First-principles data

Ag₂In₄LaPd (R-3m) / DFT (r2SCAN) / intraband plasma frequency 4.69 eV / rms Fermi velocity ⟨v_F²⟩^(1/2) 6.70 ×10⁵ m/s / ρ·λ 15.8 ×10⁻¹⁶ Ω m² / ħω_p,min 3.47 eV / highest plasma frequency ωp in any direction 5.19 eV / ρ × λ (best axis) 13.1 ×10⁻¹⁶ Ω m²
Nb4FeSi (P4/mcc) / DFT (r2SCAN) / intraband plasma frequency 1.93 eV / rms Fermi velocity ⟨v_F²⟩^(1/2) 1.61 ×10⁵ m/s / ρ·λ 24.2 ×10⁻¹⁶ Ω m² / ħω_p,min 1.68 eV / highest plasma frequency ωp in any direction 2.35 eV / ρ × λ (best axis) 17.6 ×10⁻¹⁶ Ω m²
BeCo₃Si₄U₂ (P-4m2) / DFT (r2SCAN) / intraband plasma frequency 1.78 eV / rms Fermi velocity ⟨v_F²⟩^(1/2) 1.73 ×10⁵ m/s / ρ·λ 28.9 ×10⁻¹⁶ Ω m² / ħω_p,min 0.97 eV / highest plasma frequency ωp in any direction 2.07 eV / ρ × λ (best axis) 21.8 ×10⁻¹⁶ Ω m²
Co₅La₂Zn₅ (Pmmm) / DFT (r2SCAN) / intraband plasma frequency 2.41 eV / rms Fermi velocity ⟨v_F²⟩^(1/2) 2.57 ×10⁵ m/s / ρ·λ 23.9 ×10⁻¹⁶ Ω m² / ħω_p,min 1.90 eV / highest plasma frequency ωp in any direction 3.03 eV / ρ × λ (best axis) 14.7 ×10⁻¹⁶ Ω m²
Ca2Rh3ZnGa4 (P-4m2) / DFT (r2SCAN) / intraband plasma frequency 4.66 eV / rms Fermi velocity ⟨v_F²⟩^(1/2) 5.61 ×10⁵ m/s / ρ·λ 13.4 ×10⁻¹⁶ Ω m² / ħω_p,min 3.86 eV / highest plasma frequency ωp in any direction 5.01 eV / ρ × λ (best axis) 11.3 ×10⁻¹⁶ Ω m²
CuMg₈ (I4/mmm) / DFT (r2SCAN) / intraband plasma frequency 6.68 eV / rms Fermi velocity ⟨v_F²⟩^(1/2) 9.83 ×10⁵ m/s / ρ·λ 11.5 ×10⁻¹⁶ Ω m² / ħω_p,min 6.58 eV / highest plasma frequency ωp in any direction 6.74 eV / ρ × λ (best axis) 11.4 ×10⁻¹⁶ Ω m²
ordered Ga₀.₈Al₀.₂ (P4/mmm) / DFT (r2SCAN) / intraband plasma frequency 8.64 eV / rms Fermi velocity ⟨v_F²⟩^(1/2) 12.0 ×10⁵ m/s / ρ·λ 8.31 ×10⁻¹⁶ Ω m² / ħω_p,min 8.22 eV / highest plasma frequency ωp in any direction 9.43 eV / ρ × λ (best axis) 7.23 ×10⁻¹⁶ Ω m²
CuPd₆Zn₅ (Cmmm) / DFT (r2SCAN) / intraband plasma frequency 6.48 eV / rms Fermi velocity ⟨v_F²⟩^(1/2) 10.6 ×10⁵ m/s / ρ·λ 12.9 ×10⁻¹⁶ Ω m² / ħω_p,min 5.50 eV / highest plasma frequency ωp in any direction 7.84 eV / ρ × λ (best axis) 8.96 ×10⁻¹⁶ Ω m²
LaPdSb (P6₃mc) / r2SCAN+rVV10 / intraband plasma frequency 0.90 eV / rms Fermi velocity ⟨v_F²⟩^(1/2) 2.53 ×10⁵ m/s / ρ·λ 214 ×10⁻¹⁶ Ω m² / ħω_p,min 0.50 eV / highest plasma frequency ωp in any direction 1.04 eV / ρ × λ (best axis) 164 ×10⁻¹⁶ Ω m²
BiTe₃Zr₄ (Pmmn) / r2SCAN+rVV10 / intraband plasma frequency 2.33 eV / rms Fermi velocity ⟨v_F²⟩^(1/2) 2.85 ×10⁵ m/s / ρ·λ 31.6 ×10⁻¹⁶ Ω m² / ħω_p,min 2.01 eV / highest plasma frequency ωp in any direction 2.57 eV / ρ × λ (best axis) 25.3 ×10⁻¹⁶ Ω m²
Ti2FeNi (P4/mmm) / DFT (r2SCAN) / intraband plasma frequency 5.21 eV / rms Fermi velocity ⟨v_F²⟩^(1/2) 3.87 ×10⁵ m/s / ρ·λ 7.55 ×10⁻¹⁶ Ω m² / ħω_p,min 5.15 eV / highest plasma frequency ωp in any direction 5.24 eV / ρ × λ (best axis) 7.40 ×10⁻¹⁶ Ω m²
Al₂Y₃Zn₉ (Immm) / DFT (r2SCAN) / intraband plasma frequency 4.05 eV / rms Fermi velocity ⟨v_F²⟩^(1/2) 5.46 ×10⁵ m/s / ρ·λ 17.4 ×10⁻¹⁶ Ω m² / ħω_p,min 3.47 eV / highest plasma frequency ωp in any direction 4.77 eV / ρ × λ (best axis) 13.1 ×10⁻¹⁶ Ω m²
AgInLa (P-6m2) / DFT (r2SCAN) / intraband plasma frequency 3.67 eV / rms Fermi velocity ⟨v_F²⟩^(1/2) 5.00 ×10⁵ m/s / ρ·λ 19.7 ×10⁻¹⁶ Ω m² / ħω_p,min 3.00 eV / highest plasma frequency ωp in any direction 4.73 eV / ρ × λ (best axis) 11.2 ×10⁻¹⁶ Ω m²
Ga₂IrSr (R-3m) / DFT (r2SCAN) / intraband plasma frequency 4.74 eV / rms Fermi velocity ⟨v_F²⟩^(1/2) 7.16 ×10⁵ m/s / ρ·λ 17.8 ×10⁻¹⁶ Ω m² / ħω_p,min 1.56 eV / highest plasma frequency ωp in any direction 5.71 eV / ρ × λ (best axis) 12.7 ×10⁻¹⁶ Ω m²
IrNb₅Ta₆ (Immm) / DFT (r2SCAN) / intraband plasma frequency 5.75 eV / rms Fermi velocity ⟨v_F²⟩^(1/2) 4.89 ×10⁵ m/s / ρ·λ 7.73 ×10⁻¹⁶ Ω m² / ħω_p,min 4.89 eV / highest plasma frequency ωp in any direction 6.83 eV / ρ × λ (best axis) 5.81 ×10⁻¹⁶ Ω m²
B₂Hf₂Mn (P4/mbm) / DFT (r2SCAN) / intraband plasma frequency 3.29 eV / rms Fermi velocity ⟨v_F²⟩^(1/2) 4.23 ×10⁵ m/s / ρ·λ 20.0 ×10⁻¹⁶ Ω m² / ħω_p,min 2.43 eV / highest plasma frequency ωp in any direction 4.55 eV / ρ × λ (best axis) 10.3 ×10⁻¹⁶ Ω m²
Ir₆MnTi₅ (P2/m) / DFT (r2SCAN) / intraband plasma frequency 2.60 eV / rms Fermi velocity ⟨v_F²⟩^(1/2) 2.34 ×10⁵ m/s / ρ·λ 19.4 ×10⁻¹⁶ Ω m² / ħω_p,min 2.30 eV / highest plasma frequency ωp in any direction 3.05 eV / ρ × λ (best axis) 14.1 ×10⁻¹⁶ Ω m²
WCo3 (I4/mmm) / DFT (r2SCAN) / intraband plasma frequency 3.45 eV / rms Fermi velocity ⟨v_F²⟩^(1/2) 3.16 ×10⁵ m/s / ρ·λ 15.0 ×10⁻¹⁶ Ω m² / ħω_p,min 2.10 eV / highest plasma frequency ωp in any direction 3.95 eV / ρ × λ (best axis) 11.7 ×10⁻¹⁶ Ω m²
Ag₁₅InSn₄ (P4/mmm) / DFT (r2SCAN) / intraband plasma frequency 7.06 eV / rms Fermi velocity ⟨v_F²⟩^(1/2) 11.0 ×10⁵ m/s / ρ·λ 11.3 ×10⁻¹⁶ Ω m² / ħω_p,min 6.56 eV / highest plasma frequency ωp in any direction 7.30 eV / ρ × λ (best axis) 10.5 ×10⁻¹⁶ Ω m²
CNbTe₂V (P3m1) / r2SCAN+rVV10 / intraband plasma frequency 1.98 eV / rms Fermi velocity ⟨v_F²⟩^(1/2) 3.48 ×10⁵ m/s / ρ·λ 46.0 ×10⁻¹⁶ Ω m² / ħω_p,min 0.80 eV / highest plasma frequency ωp in any direction 2.35 eV / ρ × λ (best axis) 33.0 ×10⁻¹⁶ Ω m²
NSeSn₂Sr₆ (Fm-3m) / r2SCAN+rVV10 / intraband plasma frequency 2.19 eV / rms Fermi velocity ⟨v_F²⟩^(1/2) 3.06 ×10⁵ m/s / ρ·λ 37.4 ×10⁻¹⁶ Ω m²
Nb₈Ni₂PdSb₄ (I-42m) / DFT (r2SCAN) / intraband plasma frequency 2.31 eV / rms Fermi velocity ⟨v_F²⟩^(1/2) 2.34 ×10⁵ m/s / ρ·λ 23.0 ×10⁻¹⁶ Ω m² / ħω_p,min 1.83 eV / highest plasma frequency ωp in any direction 3.07 eV / ρ × λ (best axis) 13.8 ×10⁻¹⁶ Ω m²
C₃N₂Zr₅ (R-3m) / DFT (r2SCAN) / intraband plasma frequency 5.57 eV / rms Fermi velocity ⟨v_F²⟩^(1/2) 8.65 ×10⁵ m/s / ρ·λ 14.0 ×10⁻¹⁶ Ω m² / ħω_p,min 4.52 eV / highest plasma frequency ωp in any direction 6.03 eV / ρ × λ (best axis) 11.9 ×10⁻¹⁶ Ω m²
CaInSn₂ (P4/mmm) / DFT (r2SCAN) / intraband plasma frequency 7.29 eV / rms Fermi velocity ⟨v_F²⟩^(1/2) 10.7 ×10⁵ m/s / ρ·λ 11.1 ×10⁻¹⁶ Ω m² / ħω_p,min 6.18 eV / highest plasma frequency ωp in any direction 7.79 eV / ρ × λ (best axis) 9.92 ×10⁻¹⁶ Ω m²